{"formula": "initially clean Si(100)-p(2×2) (asymmetric dimers) with 5.1 HCl/nm² added", "case": "recoil ejection of SiHCl from the surface, SiHCl with 2 Si-Si bonds to the surface given 6.046 eV of translational energy straight out along the normal, its Si starting 1.93 Å under the highest atom, single run in a 1.18 nm² cell at 0 K", "xc": "r2SCAN molecular dynamics", "maximum displacement magnitude among slab atoms when the SiHCl has just cleared the surface [Å]": 0.97}
{"formula": "TlCu₆S₄", "sg": "I4/mmm", "case": "crystal structure from r2SCAN", "xc": "r2SCAN + spin-orbit coupling", "Sharvin conductance per unit area through the (001) plane [×10¹⁵ S/m²]": 0.0944, "Sharvin conductance per unit area through the (100) plane [×10¹⁵ S/m²]": 0.265, "Sharvin conductance per unit area through the (110) plane [×10¹⁵ S/m²]": 0.233, "Sharvin conductance per unit area through the (101) plane [×10¹⁵ S/m²]": 0.262, "Sharvin conductance per unit area through the (111) plane [×10¹⁵ S/m²]": 0.232}
{"formula": "amorphous In-Ga-Zn oxide (In:Ga:Zn = 2:1:1)", "case": "9 non-hydroxyl O atoms (those within 4 Å of the defect) at interstitial H (charge -1; as a hydroxyl; nearest metals In at 2.6 Å, Zn at 2.6 Å, In at 2.6 Å, In at 2.6 Å and Zn at 2.7 Å)", "xc": "r²SCAN", "remark": "not checked against measurements; a learned potential made the glass; it may ionize in a larger cell; metals trap two of the electrons, and in HSE06 such forms are almost never as stable as charge +1; without the cell's charged background, about 0.2 eV higher per unit of positive charge", "average initial-state O 1s core-level binding energy shift relative to the same atoms in the defect-free structure [eV]": -0.05}
{"formula": "wurtzite CoO(0001) with 5.7 bridging OH per nm² (a model of cobalt's native oxide)", "case": "reaction [C6H5N]H* + HfCl4 → [C6H5N]HfCl3* + HCl at a full inhibitor layer of aniline (bound by aniline + OH* → C6H6N* + H2O; 3.6 per nm²), 1.40 nm² cell, gas at 10 Pa", "xc": "transition-state theory on r2SCAN+rVV10", "remark": "not checked against measurements; from a constrained structure, not a true saddle; the products lie above the transition state; with estimated vibrations", "log₁₀ of the Arrhenius prefactor for the surface reaction starting from the adsorbed state, in s⁻¹, at 250 °C": 13.1, "lg(k/s⁻¹) for the reaction starting from the adsorbed state, 250 °C": -20.8}
{"formula": "Cu_Rh in Rh(100) (site depth 1.8 Å)", "xc": "BEEF-vdW on rescaled rev-vdW-DF2 geometries", "remark": "the same calculation in rev-vdW-DF2 missed its lab check on pure metals", "formation energy of substitutional Cu on the Rh site (referenced to the elemental solids) [eV]": 0.28, "seg. energy (ref. like site at depth 3.7 Å, negative favors this site) [eV]": -0.07}
{"formula": "rutile TiO₂/SiO₂ (100) superlattice", "case": "period: 3 + 1 cation planes, stress: zero, space group: P2/m", "xc": "HSE06 on r2SCAN+rVV10 geometries", "remark": "not checked against measurements", "computed band gap [eV]": 3.1}
{"formula": "methylated amorphous SiO₂ with 2.8 × 10¹⁴ Si-CH₃/cm² and 1.4 × 10¹⁴ OH/cm² (SiOCH model)", "case": "reaction O-[C4H12NSi]* + Ru(EtCp)2 → O-Ru(EtCp)* + [C4H12NSi]EtCp (Ru(EtCp)2 = bis(ethylcyclopentadienyl)ruthenium) at a full inhibitor layer of bis(dimethylamino)dimethylsilane (bound by SiMe2(NMe2)2 + H* → SiC4H12N* + C2H7N; 0.7 per nm²), cell footprint 1.45 nm², gas pressure set to 10 Pa", "xc": "transition-state theory on ωB97M-V//r2SCAN+rVV10", "remark": "not checked against measurements; a higher saddle may lie on the way; from a constrained structure, not a true saddle; one patch of a glass that a learned potential made; the slab may have a lower form; with estimated vibrations", "lg(k/s⁻¹) for the reaction starting from the adsorbed state, 250 °C": -25.3}
{"formula": "gas-phase reaction AlMe2(NHtBu) → AlMe2 + NHtBu", "xc": "ωB97M-V//PBE0-D3(BJ)", "remark": "not checked against measurements", "bond dissociation energy at 298 K (as an enthalpy) [kJ/mol]": 435.2, "ΔrG (298 K, 1 bar) [kJ/mol]": 379, "ΔrG (500 K, 1 bar) [kJ/mol]": 339, "ΔrG (700 K, 1 bar) [kJ/mol]": 299}
{"formula": "hexagonal La2O3", "sg": "P-3m1", "case": "Ni on La's site, in its lowest form at each charge", "xc": "HSE06", "remark": "the supercell may bias an open shell's anisotropy; not checked against measurements", "(-1/-2) charge transition level above the VBM at -1.5% hydrostatic volume change [eV]": 3.648, "(-1/-2) charge transition level above the VBM at +1.5% hydrostatic volume change [eV]": 3.515, "thermodynamic transition level ε(-1/-2) relative to the valence band maximum under -2% biaxial strain in the (001) plane [eV]": 3.970, "thermodynamic transition level ε(-1/-2) relative to the valence band maximum under +2% biaxial strain in the (001) plane [eV]": 3.075, "(-1/-2) charge transition level above the VBM at -1% strain under uniaxial stress along [100], most favorable defect orientation [eV]": 3.586, "(-1/-2) charge transition level above the VBM at +1% strain under uniaxial stress along [100], most favorable defect orientation [eV]": 3.529}
{"formula": "CH₃C(O)CHC(CH₂)O* → CH₃C(CH)O* + CH₂CO* over the Si-terminated (011) facet of RhSi (MnP-type structure, b < a < c)", "xc": "harmonic transition-state theory on r2SCAN+rVV10//rev-vdW-DF2", "remark": "the same calculation in rev-vdW-DF2 missed its lab check on barriers", "log10 of the rate constant of the forward reaction in s⁻¹ at 200 °C": -0.7, "log10 of the rate constant of the forward reaction in s⁻¹ at 300 °C": 1.7, "log10 of the rate constant of the forward reaction in s⁻¹ at 400 °C": 3.3, "log10(k_rev/s⁻¹) at 300 °C, per site at unit coverages": 4.1}
{"formula": "o-ScRuSi", "xc": "r²SCAN", "remark": "not checked against measurements", "square of the intraband plasma energy along the a axis [eV²]": 5.64, "square of the intraband plasma energy along the b axis [eV²]": 16.3, "cc component of the squared intraband plasma frequency, (ħω_p,cc)² [eV²]": 11.1}
{"formula": "addition reaction MoO₂F₂ + SiH₄ → Mo(SiH₃O)(OH)F₂ in the gas phase", "xc": "ωB97M-V//ωB97X-D3(BJ)", "Eckart tunneling coefficient of the highest-lying TS along the singlet reaction path at 100 °C": 4.1, "Eckart tunneling coefficient of the highest-lying TS along the singlet reaction path at 200 °C": 2.2, "Eckart tunneling coefficient of the highest-lying TS along the singlet reaction path at 300 °C": 1.7, "Eckart tunneling coefficient of the highest-lying TS along the singlet reaction path at 400 °C": 1.4}
{"formula": "hydroxylated monoclinic ZrO₂(1̄11) surface (4.5 bridging OH/nm²)", "case": "O atom (in C9H17N2O3Zr; bonded to 2 O) of the adsorbed product of the step O-Zr(C5H5)(NMe2)2* + O3 → O-Zr(NMe2)2(C5H5O3)* (earlier: ZrCp(NMe2)3 binds at O-H and loses NMe2 as HNMe2), θ = 0.75 nm⁻²", "xc": "PBEsol ΔSCF on r2SCAN+rVV10 geometries", "remark": "its lab check passed, but had no case like this; the product may have lower forms; less sure, as electrons probably drifted into a level that the hole pulls down", "O 1s binding energy (referenced to the vacuum level of the adsorbate-free surface, calibrated to one measured line) [eV]": 539.21, "O 1s core-level shift with respect to the substrate line [eV]": 4.38}
{"formula": "wurtzite gallium nitride", "case": "Fe incorporated on the Ga sublattice (Fe_Ga)", "xc": "HSE06", "remark": "this method missed its lab check", "minimum stable charge state [e]": -1}
{"formula": "nitrided SiO₂ on the (0001) and (000-1) faces of 4H-SiC", "case": "Si atom (bonded to 2 O at 1.65 to 1.66 Å, 1 N at 1.78 Å and 1 Si at 2.43 Å; 1.5 Å from the defect's centre; 2.4 Å into the amorphous SiO2 from the interface at the Si face (0001) of 4H-SiC) at an O vacancy (charge 0; 2.0 Å into the amorphous SiO2 from the interface at the Si face (0001) of 4H-SiC) in a stack", "xc": "HSE06 ΔSCF", "remark": "atoms' shifts narrowly missed their lab check; one small model of the interface; the frozen core made Si's shifts 12% too large in test molecules", "Si 2p CLS vs. the same atom with the defect absent [eV]": -0.81}
{"formula": "Sr-substituted m-phase HfO₂ (P21/c) with a Sr cation fraction of 9.38% and a compensating O-vacancy fraction of 4.69%", "case": "stress-free, Hf₂₉Sr₃O₆₁ SQS supercell, one configuration", "xc": "r²SCAN", "remark": "not checked against measurements; the polar phase is strongly distorted", "energy relative to the polar orthorhombic Pca2_1 phase [meV per formula unit]": -58.9}
{"formula": "F₂ on 1 ML fcc-site H preadsorbed on Ru(0001)", "case": "coverage 0.99 per nm², reacted: split into HF (with H from the surface, unbound) and F (on Ru), 1 F-F bond opened", "xc": "r2SCAN+rVV10", "adsorption energy contribution from nonlocal vdW correlation [eV]": -0.12}
{"formula": "a-InGaZnO (In:Ga:Zn = 3:1:2)", "case": "O atom (bonded to 1 In, 2 Ga and 1 Zn; 3.14 Å from the defect) at an O vacancy (charge +2; the missing O was bonded to 2 In and 1 Ga; nearest metals Ga at 2.4 Å, In at 2.6 Å, Ga at 3.2 Å, In at 3.3 Å and Zn at 3.4 Å)", "xc": "r²SCAN", "remark": "such values missed their lab check; a learned potential made the glass", "nuclear quadrupole coupling constant C_Q of ¹⁷O [MHz]": -2.48, "η (EFG)": 0.61}
{"formula": "InGaZnO₄ in the amorphous phase", "case": "Ga atom (with a share of the trapped electrons; neighbours O at 1.96, 2.05 and 2.11 Å; nearest metal Zn at 2.54 Å; 3.35 Å from the defect) at an O vacancy (charge 0; the missing O was bonded to 2 Ga and 1 Zn; nearest metals Ga at 1.1 Å, Zn at 2.1 Å, Ga at 2.8 Å, Ga at 3.0 Å and Ga at 3.2 Å)", "xc": "LAK on r2SCAN geometries", "remark": "such values missed their lab check; a learned potential made the glass", "⁷¹Ga quadrupolar coupling constant C_Q [MHz]": -32.2, "η (EFG)": 0.51}
{"formula": "gaseous HfCp2H⁻", "case": "triplet, anion of: bis(cyclopentadienyl)hydridohafnium", "xc": "B2GP-PLYP-D3(BJ)//ωB97X-D3(BJ)", "remark": "a ground state's spin is unsure; more diffuse functions might bind the anion more", "S–T gap E_singlet − E_triplet (without ZPVE) [eV]": -0.05}
{"formula": "the aqueous cleavage of the Ga-O bond of Ga(OH)2(H2O)-OIn(OH)2(H2O) (a cluster model of an oxide of In, Ga, Zn or Sn, such as IGZO or ITO) by HCl", "case": "3 further explicit waters, etchant at 1 mol/L, its parts already together, a path on which the metal first binds the new group", "xc": "LC-ωPBE-D3(BJ)/SMD//B3LYP-D4", "remark": "this method missed its lab check; in ωB97M-V/SMD it lies below a neighboring minimum, so is no barrier from that side; includes the metal's uptake of water; the metal may hold too few waters; forms with a further bridge, which can be much lower, were left out", "Gibbs energy at 25 °C of the second transition state, where the gallium–oxygen bond breaks, referenced to infinitely separated reactants [kJ/mol]": -56.5}
{"formula": "amorphous In-Ga-Zn oxide (In:Ga:Zn = 2:3:1)", "case": "O atom (of those within 4 Å) whose 1s level changes most at interstitial H (charge -1)", "xc": "r2SCAN ΔSCF", "remark": "not checked against measurements; a learned potential made the glass; some sites include a lasting rearrangement of the glass; most sites probably have a lower form", "O 1s binding energy shift scatter (1σ, 8 sites) [eV]": 0.44}
{"formula": "cleavage of the Si–Si bond in the Si cluster model SiH(SiH₃)₂-SiH₃ by aqueous HF₂⁻", "case": "plus 3 explicit H2O, etchant conc. 1 M, proceeding associatively", "xc": "LC-ωPBE-D3(BJ)/SMD//B3LYP-D4", "remark": "this method missed its lab check", "Gibbs energy of activation at 25 °C taken as the largest increase from the reactants or any preceding minimum [kJ/mol]": 127.4, "log10(k_Eyring/s⁻¹) per bond at 25 °C with 1 mol/L etchant": -9.5}
{"formula": "a-InGaZnO (In:Ga:Zn = 1:3:2)", "case": "O atom (bonded to 2 Ga and 1 Zn; 3.39 Å from the defect) at interstitial H (charge -1; as H on metal; nearest metals Zn at 1.8 Å, In at 1.8 Å, Ga at 2.6 Å, Zn at 2.9 Å and Zn at 3.0 Å)", "xc": "r²SCAN", "remark": "not checked against measurements; a learned potential made the glass; usually not the lowest form at this charge; without the cell's charged background, about 0.2 eV higher per unit of positive charge; with the core hole its sign may differ", "initial-state O 1s core-level shift (CLS) from the mean O binding energy in the defect-free film [eV]": 0.01, "initial-state O 1s core-level binding energy shift relative to the same atom in the defect-free structure [eV]": -0.18}